GGA-PBEsol predicts that triclinic Hf11WO3 (space group P1) (closely spaced dopants) has a minimum W–W separation of 3.420 angstrom.